Calculated properties

Formula  Symmetry  Case  Functional  Result
indium gallium aluminum nitride (In3Ga2AlN6)  Cm  -1% [001] uniaxial strain  PBE  average volume per atom 14 Å³/atom
SSe2TeZn4  P3m1  -  PBEsol  E_f -0.6 eV atom⁻¹
calcium magnesium titanium oxide (CaMgTi2O6)  Imm2  -  PBEsol  average volume per atom 11 Å³/atom
zirconium molybdenum vanadium nitride (Zr3Mo2VN6)  P3m1  -  PBEsol  magnetization M 0.0 μ_B/atom